{"compound": "O_i in a-In-Ga-Zn-O (In:Ga:Zn = 1:3:2)", "system": "where the defect of charge 0 is a peroxide species, first O coordinated to Ga at 1.88 Å and Zn at 2.05 Å, second to Zn at 2.13 Å and In at 2.21 Å", "method": "DD-PBE0", "remark": "a learned potential made the glass; not checked against measurements, and a related check on crystals missed; one site in one model; includes a lasting rearrangement of the glass", "(0/2-) charge transition level below the CBM [eV]": 1.59, "(0/2-) charge transition level above the VBM [eV]": 2.37}
{"compound": "Cl on N's site beside Cl on N's site in free-standing monolayer h-BN", "method": "DFT-HSE06", "remark": "the same atoms are lower as another defect; the conduction band edge is a weakly bound state; such values missed their lab check", "(0/-) charge transition level below the CBM [eV]": 0.99}
{"compound": "V_O in a-In-Ga-Zn-O (In:Ga:Zn = 1:1:4)", "system": "S4 (156-atom structural model)", "method": "DD-PBE0", "remark": "a learned potential made the glass; not checked against measurements; corrected for the glass's own relaxation", "depth of the thermodynamic transition level ε(+2/0) below the CBM, using the most stable site for each charge [eV]": 0.43}
{"compound": "H_i in a-In-W-Zn-O (In:W:Zn = 3:1:2)", "system": "S5 (155-atom structural model)", "method": "HSE06 (relaxed in HSE06)", "remark": "a learned potential made the glass; not checked against measurements; the RPA puts such levels lower in energy", "E_CBM − ε(+1/-1) for the lowest-energy site at each q (hydride only at q = -1) [eV]": -0.26, "depth of the thermodynamic transition level ε(+1/-1) below the CBM, using the most stable site for each charge [eV]": 0.45}